ordered In0.25Al0.75As in P-43m, Pt interstitial (Pt_i), an ordered alloy by r²SCAN with HSE06 band edges (remark: a lower state may be missing; spin-orbit coupling matters here, and is left out; less sure for a partly filled d or f shell) → transition level above valence band (+1/0) 0.46 eV, transition level below conduction band (+1/0) 1.69 eV
glassy GeSe2, one H2O molecule, at one cell's bottleneck, centred 2.38 Å from the nearest atom of the undisturbed glass, closest contact H to Se 2.55 Å by PBE0-D3(BJ) on r²SCAN+rVV10 geometries (remark: not checked against measurements; a learned potential made the glass) → barrier to permeation (highest point of the easiest path through the glass, relative to the free gas) 0.13 eV, barrier to diffusion (highest point of the easiest path through the glass, relative to the lowest site) 0.69 eV
In-Ga-Zn oxide (amorphous, 2:3:1 metal atomic ratio), In atom (bonded to 6 O at 2.10 to 2.30 Å), defect-free, quenched sample 8 by LAK on r²SCAN geometries (remark: such values missed their lab check, which had only other elements; a learned potential made the glass) → quadrupole coupling C_Q of ¹¹⁵In -144 MHz
amorphous gallium zinc oxide with an atomic Ga:Zn ratio of 5:1, Ga atom (bonded to 4 O at 1.81 to 1.88 Å), defect-free, quenched sample 3 by r²SCAN with semicore states (remark: such values missed their lab check; a learned potential made the glass) → quadrupole coupling C_Q of ⁷¹Ga 26.3 MHz
reaction ZrCpCl* → ZrCl* + (Cp)* on Al-terminated D023-ZrAl3(110) by rev-vdW-DF2 (remark: this method missed its lab check; a much lower path may exist; DFT didn't follow the whole path) → activation barrier from the adsorbed reactant 1.74 eV
an O vacancy near the interface of HfO2 on Ge(001), 1.2 Å into the amorphous HfO2 from interface 1, the upper (001) face of Ge against HfO2, at a site bonded to 1 Ge + 1 Hf, Fermi level at the VBM of Ge, against O2 molecules by HSE06 hybrid DFT (remark: one site in one model; not checked against measurements) → formation energy (charge 0) 2.73 eV
zero-bias junction of FE Hf0.5Zr0.5O2(001) (Pca2_1) with Ti-terminated TiN(111) on both sides, 8 cation planes thick, ordered alloy, rock-salt TiN strained to fit the film, abrupt single-domain model, polarization counted from cubic fluorite, with V in place of all the outermost cations and 1/2 O added for each outermost cation at its top interface, polarized away from the top interface, at the interface that the polarization points away from by r²SCAN+rVV10 (remark: not checked against measurements; some inner layers became distorted; the film reconstructed here) → areal density of contacts from the film's O to the electrode's Ti 34.1 per nm², shortest length of contacts from the film's O to the electrode's Ti 2.04 Å, mean length of contacts from the film's O to the electrode's Ti 2.09 Å, areal density of contacts from the film's V to the electrode's Ti 21.5 per nm², shortest length of contacts from the film's V to the electrode's Ti 2.47 Å, mean length of contacts from the film's V to the electrode's Ti 3.15 Å
gallium oxide (Ga2O3) in C2/m, β-gallia-type structure, axes b < c < a, β = 104°, in uniaxial strain normal to (010), lateral lattice held by DFT (PBEsol) (remark: past the first instability in r2SCAN) → true tensile stress (at 9% tensile strain) 22.7 GPa, true tensile stress (at 12% tensile strain) 27.2 GPa, true tensile stress (at 15% tensile strain) 30.3 GPa, true tensile stress (at 18% tensile strain) 32.0 GPa, true tensile stress (at 21% tensile strain) 32.2 GPa, true tensile stress (at 22.5% tensile strain) 31.8 GPa
H2 adsorbed on Al-terminated γ-TiAl(110) precovered with 11.0 Cl per nm², 1.37 nm² cell by optB88-vdW//rev-vdW-DF2 (remark: the same calculation in rev-vdW-DF2 missed its lab check on clean surfaces; the surface itself rearranges; the layer rearranges into a lower form than its reference; may include a further rebuilding of the surface; the layer is metastable) → adsorption energy (negative if bound) -0.08 eV, change in adsorption energy from the clean surface (positive if weaker) -0.02 eV
Sb-substituted diamond (Fd-3m, Sb/(Sb+C) = 1.56%, Sb content 2.8×10²¹ cm⁻³), periodic array of neutral dopants, at the undoped r2SCAN lattice, no spin-orbit coupling by HSE06 on r²SCAN geometries (remark: not checked against measurements) → shift on doping of the lowest level into which the valence band edge splits -1.782 eV, spectral weight of the lowest level into which the valence band edge splits 8 %, shift on doping of the second-lowest level into which the valence band edge splits 0.142 eV, spectral weight of the second-lowest level into which the valence band edge splits 88 %
Nb in Im-3m, freestanding 0.7-nm-thick (110)-oriented thin film, 3 atomic layers, with 6.4 N atoms/nm² adsorbed in an ordered layer on the top face by r2SCAN meta-GGA → height of N above the film's highest atom 0.77 Å, shortest distance from adsorbed N to Nb 1.96 Å
SiGe (F-43m) with Be on 6.25% of the Si sites (1.5×10²¹ cm⁻³), ordered alloy, periodic array of neutral dopants, at the undoped r2SCAN lattice, no spin-orbit coupling by TASK on r²SCAN geometries (remark: not checked against measurements) → Fermi level below the valence band edge (undoped host with as many holes in rigid bands) 0.744 eV, density of states at the Fermi level (undoped host with as many holes in rigid bands) 7e+21 per eV per cm³